| crystal | system | theory | remark | result |
|---|---|---|---|---|
| isolated slab with 8 metal-atom layers built from bulk P21/c ZrO2 in the (111) orientation | 4 H2O adsorbed on each surface per 49 Å² cell | r²SCAN+rVV10 | not checked against measurements | separation of cation layers 1 and 2 (layer 1 outermost, mean of the two faces) 2.844 Å; separation of cation layers 2 and 3 (layer 1 outermost, mean of the two faces) 2.843 Å; separation of cation layers 3 and 4 (layer 1 outermost, mean of the two faces) 2.840 Å; separation of cation layers 4 and 5 (layer 1 outermost, mean of the two faces) 2.841 Å |
| vacuum-separated HfO2 (110) slab containing 3 cation planes and constructed from the cubic structure (space group Fm-3m) | pristine surface, fixed symmetry | r²SCAN+rVV10 | not checked against measurements; keeps its phase only while its symmetry is held | separation of cation layers 1 and 2 (layer 1 outermost, mean of the two faces) 1.618 Å |
| free-standing (100)-cut membrane of rutile-structured SnO2 (P42/mnm) comprising 8 cationic layers | no adsorbates | r²SCAN+rVV10 | not checked against measurements | separation of cation layers 1 and 2 (layer 1 outermost, mean of the two faces) 2.404 Å; separation of cation layers 2 and 3 (layer 1 outermost, mean of the two faces) 2.377 Å; separation of cation layers 3 and 4 (layer 1 outermost, mean of the two faces) 2.378 Å; separation of cation layers 4 and 5 (layer 1 outermost, mean of the two faces) 2.378 Å |
| a free-standing (001) film of 6 cation layers cut from brookite (Pbca) TiO2 | indexed on a 9.2 × 5.4 × 5.1 Å cell, in-plane lattice relaxed, with areas as cut, bare | r²SCAN+rVV10 | not checked against measurements | separation of cation layers 1 and 2 (layer 1 outermost, mean of the two faces) 2.789 Å; separation of cation layers 2 and 3 (layer 1 outermost, mean of the two faces) 2.534 Å; separation of cation layers 3 and 4 (layer 1 outermost, mean of the two faces) 2.540 Å |